According to r2SCAN molecular dynamics, the recoil ejection of GeCl from the surface of Ge(111), with one Cl on each top Ge atom (kick along the outward normal to the group GeCl as a whole, which has 3 Ge-Ge bonds to the surface and whose Ge lies 2.16 Å below the highest atom, 1.25 nm² cell at 0 K, one trajectory after a recoil of 5.81 eV) has a rise of the GeCl (at 16.56 fs) of 0.52 Å, a rise of the GeCl (at 34.95 fs) of 1.04 Å, a rise of the GeCl (at 56.76 fs) of 1.53 Å, a rise of the GeCl (at 82.99 fs) of 2.03 Å, a rise of the GeCl (at 114.25 fs) of 2.57 Å and a rise of the GeCl (at 145.51 fs) of 3.06 Å.